Q: What does DFT-PBEsol give for neutral antisite Pd on the Ru sublattice in PdRuZr4 (space group No. 123) (supercell size: 24 atoms, reference: pure elements)?
A: The E_form is -0.23 eV.

Task: estimate the MACE-MPA-0 (machine-learned potential) result for Ni replacing W in hP12-B2W (space group No. 194) (1 out of 16).
Answer: substitution energy 1.03 eV

Q: What does HSEsol give for Ca replacing Mg (4-fold site) in Ag4Mg6Y (space group No. 187) (1 out of 18)?
A: The density of states within about 0.4 eV of the Fermi energy is 0.380 states/eV per atom.

Q: What does GAM give for As replacing Si (13-fold site) in Si4Zr5 (space group No. 193) (1 out of 16)?
A: The density of states within about 0.4 eV of the Fermi energy is 0.479 states/eV per atom.

Q: What does DFT-r2SCAN give for S substituting for Se (site 5 of 5) in ZrPt3Se5Te3 (space group P3m1) (1 in 15) (remark: doubtful: it includes the strain energy of another functional's geometry)?
A: The substitution energy is -0.32 eV.

Q: What does rVV10 give for Rh replacing Si (site 2 of 2) in Se2Si (space group No. 14) (1 out of 8)?
A: The substitution energy is 1.49 eV.

Task: estimate the DFT-PBEsol result for the (100) surface of Rh3Pt7 (space group C2/m) (13.7 Å film).
Answer: density of states within about 0.2 eV of the Fermi energy 1.867 states/eV per atom

Q: What does DFT-r2SCAN give for Mo2V(110) (space group No. 63) (12.0 Å thick)?
A: The mean distance to the closest neighbouring atom is 2.545 Å, the slab thickness d between the centres of the outermost atoms is 11.08 Å and the smallest interatomic separation is 2.332 Å.